Q: What does DFT-r2SCAN give for Hf3Ni2Pd2P4 in Pm, #6?
A: The density of states at the Fermi level is 0.14 per eV per atom.

Q: What does DFT-r2SCAN give for TiNbCr4 in F-43m, #216?
A: The density of states at the Fermi level is 0.55 per eV per atom.

Q: What does r2SCAN+rVV10 give for W3Te4 in R-3, #148?
A: The density of states at the Fermi level is 0.33 per eV per atom.

Q: What does DFT-r2SCAN give for YTiC2 in P63/mmc, #194?
A: The density of states at the Fermi level is 0.33 per eV per atom.

Task: estimate the r2SCAN+rVV10 result for RbCuTeSe3 in P21/m, #11.
Answer: density of states at the Fermi level 0.14 per eV per atom

Q: What does DFT-r2SCAN give for Rb4AmO4 in C2/m, #12?
A: The density of states at the Fermi level is 0.037 per eV per atom.

Q: What does DFT-r2SCAN give for Ga2Sn in I4/mmm, #139?
A: The density of states at the Fermi level is 0.39 per eV per atom.

Q: What does DFT-r2SCAN give for Rh3Zn2Ge in P-3m1, #164?
A: The density of states at the Fermi level is 0.22 per eV per atom.

Task: estimate the DFT-r2SCAN result for Hf6ZrIn in Amm2, #38.
Answer: density of states at the Fermi level 0.81 per eV per atom

Task: estimate the DFT-r2SCAN result for La3MnC3 in Cmcm, #63.
Answer: density of states at the Fermi level 0.44 per eV per atom

Task: estimate the DFT-r2SCAN result for PtAgAu3 in C2/c.
Answer: density of states at the Fermi level 0.28 per eV per atom

Q: What does DFT-r2SCAN give for Mo2Ni3Si in Amm2, #38?
A: The density of states at the Fermi level is 0.71 per eV per atom.

Q: What does DFT-r2SCAN give for Y3FeAl3Sn2 in P-62m, #189?
A: The density of states at the Fermi level is 0.19 per eV per atom.

Q: What does DFT-r2SCAN give for Mg2In5 in I4/mmm, #139?
A: The density of states at the Fermi level is 0.29 per eV per atom.

Task: estimate the DFT-r2SCAN result for Ag7AuF12 in Immm, #71.
Answer: density of states at the Fermi level 0.20 per eV per atom

Task: estimate the DFT-r2SCAN result for NdVGe3 in P63/mmc, #194.
Answer: density of states at the Fermi level 0.15 per eV per atom

Q: What does DFT-r2SCAN give for Zn3Al24O40 in Cm?
A: The density of states at the Fermi level is 0.14 per eV per atom.

Q: What does DFT-r2SCAN give for Nb6CoGa in Pm-3, #200?
A: The density of states at the Fermi level is 1.00 per eV per atom.

Task: estimate the DFT-r2SCAN result for HfPtGa in P-62m, #189.
Answer: density of states at the Fermi level 0.18 per eV per atom

Task: estimate the DFT-r2SCAN result for Bi2PtIrO8 in P2/m, #10.
Answer: density of states at the Fermi level 0.17 per eV per atom

Task: estimate the DFT-r2SCAN result for La2ZnAl in P4/mmm.
Answer: density of states at the Fermi level 0.96 per eV per atom

Q: What does r2SCAN+rVV10 give for SrCaIrAl in R3m, #160?
A: The density of states at the Fermi level is 0.59 per eV per atom.

Q: What does DFT-r2SCAN give for AgPd2Rh3Se8 in R3m, #160?
A: The density of states at the Fermi level is 0.61 per eV per atom.

Q: What does r2SCAN+rVV10 give for Na2Mn2VTe6 in C2/m, #12?
A: The density of states at the Fermi level is 0.41 per eV per atom.